Calculated properties

Cs<sub>4</sub>OsO<sub>4</sub> [C2/m, monoclinic], metal: Cs by r2SCAN => reduction limit against Cs 0.17 V, capacity for Cs of the first step of reduction 273 mAh/g, oxidation limit against Cs 0.71 V, capacity for Cs of the first step of oxidation 34 mAh/g